Calculated properties

HSE06 fit to orders gives double perovskite NiMnSc2O6 (transition: Curie) a Curie-Weiss temperature from HSE06 energy mapping of 14 K.